Computed values

fluorinated anatase TiO2(101) with an F coverage of 10.3 nm⁻², reaction Ti* + 4 F* + 4 SiCl4(g) → Ti vacancy + TiCl4(g) + 4 SiFCl3(g) at a top Ti atom (originally bonded to 4 O and 2 F), 1.16 nm^2 surface supercell by HSE06-D3(BJ)//r2SCAN+rVV10 (remark: r2SCAN+rVV10 missed its lab check on which materials etch) -> energy change of the overall reaction per etched atom 2.55 eV
bulk crystalline ScF3 [Pm-3m], etch reaction ScF3(s) + 3 H(Me2amd)(g) → Sc(Me2amd)3(g) + 3 HF(g) (Me2amd = N,N'-dimethylacetamidinate) by ωB97M-V//r2SCAN+rVV10 (remark: only r2SCAN+rVV10 has a lab check's verdict) -> energy change of the overall reaction per etched atom 4.76 eV
bare (0001) surface of α-Al2O3, reaction Al* + 3 HCOOH(g) → Al vacancy holding 3 H + Al(HCOO)3(g) at a top Al atom (originally bonded to 3 O), 1.37 nm^2 surface supercell by RPBE//r2SCAN+rVV10 (remark: r2SCAN+rVV10 missed its lab check on which materials etch) -> energy change of the overall reaction per etched atom -1.48 eV
MgF2 (110), reaction Mg* + 2 F* + 2 H2(g) → Mg vacancy + MgH2(g) + 2 HF(g) at a top Mg atom (originally bonded to 5 F), 1.58 nm^2 surface supercell by rev-vdW-DF2//r2SCAN+rVV10 (remark: r2SCAN+rVV10 missed its lab check on which materials etch) -> energy change of the overall reaction per etched atom 8.79 eV
ZrO2(-111) (monoclinic, fluorinated surface, 18.0 F/nm²), reaction Zr* + 4 F* + 4 SiH4(g) → Zr vacancy + ZrH4(g) + 4 SiH3F(g) at a top Zr atom (originally bonded to already come out onto the surface, 6.4 Å from its site, and has 6 F), rebuilt surface structure, A_cell = 1.33 nm² by rev-vdW-DF2//r2SCAN+rVV10 (remark: r2SCAN+rVV10 missed its lab check on which materials etch; the surface has many rebuilt forms, and lower ones may exist; the surface is metastable, as it has a lower form) -> energy change of the overall reaction per etched atom 7.17 eV
fluorinated monoclinic ZrO2(-111), with 18.0 F per nm², reaction Zr* + 4 F* + C2H6(g) → Zr vacancy + ZrF3(C2H5)(g) + HF(g) at a top Zr atom (originally bonded to already come out onto the surface, 6.4 Å from its site, and has 6 F), in a rebuilt form of the surface, 1.33 nm² cell by r2SCAN+rVV10 (remark: this method missed its lab check on which materials etch; the surface has many rebuilt forms, and lower ones may exist; the surface is metastable, as it has a lower form) -> energy change of the overall reaction per etched atom 4.97 eV
HfF4 (100), reaction Hf* + 4 F* + 4 Hhfac(g) → Hf vacancy + Hf(hfac)4(g) + 4 HF(g) at a top Hf atom (originally bonded to 6 F), 1.52 nm^2 surface supercell by rev-vdW-DF2//r2SCAN+rVV10 (remark: r2SCAN+rVV10 missed its lab check on which materials etch) -> energy change of the overall reaction per etched atom 2.39 eV
β-Ga2O3(010) slab with a fluorinated surface holding 11.6 F per nm², reaction Ga* + 3 F* + 2 PEt3(g) → Ga vacancy + GaF3(PEt3)2(g) at a top Ga atom (originally bonded to 3 F and 2 O), 1.37 nm^2 surface supercell by HSE06-D3(BJ)//r2SCAN+rVV10 (remark: not checked against measurements; the surface is metastable, as it has a lower form) -> energy change of the overall reaction per etched atom 1.69 eV